[r2SCAN] B₂C₂Mg (Cmce): mean on site force constant (Mg) = 123 N/m, mean on site force constant (B) = 456 N/m, mean on site force constant (C) = 457 N/m
[r2SCAN] yttrium orthoniobate (P2/c), at 300 K: frequency below which heat is carried (50%) = 85 cm-1, frequency below which heat is carried (90%) = 284 cm-1
[r2SCAN+U] Ni₃O₈Zn₂ (C2/m), at 600 K: lattice thermal conductivity (a) = 5.8 W/(m K), lattice thermal conductivity (b) = 8.0 W/(m K), lattice thermal conductivity (c) = 9.8 W/(m K)
[r2SCAN] Pt2Sn3 (P63/mmc): nearest neighbours (Pt–Sn) = 2.69 Å